Simulation summary

SiC in P63mc, Na migration by the interstitial mechanism, 4H, charge +1 by r²SCAN -> migration energy in the (0 0 1) plane 2.89 eV, upper bound on the 3D migration barrier 3.61 eV